Simulation summary

compound & symmetry & functional & result \\
\hline
CaMn2ZrO6 & R3 & r2SCAN+U & dE_g/dP -30.4 meV/GPa; computed band-gap deformation potential dE_g/d ln V 4.16 eV; computed direct-gap volume deformation potential a_V 4.78 eV; slope of ln(magnetic moment) vs. ln(volume) 0.14; bulk modulus 137 GPa \\
C10H13O11Pr & P-1 & r2SCAN+rVV10 & C44 8.0 GPa; C55 16.8 GPa; C66 11.5 GPa; C14 -1.0 GPa; C15 0.8 GPa; C16 2.7 GPa \\
La2MgPd4Ge3 & P-4m2 & DFT-r2SCAN & (ρλ)_max (worst transport axis) 42.9 ×10⁻¹⁶ Ω m² \\
Na6Mg(SO4)4 & P21/c & r2SCAN+SOC & VB spin splitting 0.00 meV; VB spin-splitting coefficient α 0.00 eV Å; spin splitting Δ_CB 0.00 meV; coefficient α of the linear-in-k spin splitting in the conduction band 0.00 eV Å \\
Na3Bi3PaSe8 & R-3m & r2SCAN+rVV10 & electron band mass 0.37 m_0 \\
CaLaAgFeO6 & P1 & r2SCAN+U & C24 -8.0 GPa; C25 10.0 GPa; C26 -23.2 GPa; C34 -7.2 GPa; C35 -23.9 GPa; C36 -19.0 GPa \\
Y2Ag2GeSi & P-6m2 & DFT-r2SCAN & principal component of the electric field gradient at the yttrium site -0.83 ×10²¹ V/m²; EFG asymmetry parameter η at the Y site 0.00; principal component of the electric field gradient at the germanium site -1.32 ×10²¹ V/m²; EFG asymmetry parameter η at the Ge site 0.00; absolute value of eQV_zz/h at the germanium nucleus 6.27 MHz; max. NQR freq. (Ge) 1.05 MHz \\
Ba8Ni6N7 & C2/c & DFT-HSE06 & computed direct band gap 0.79 eV \\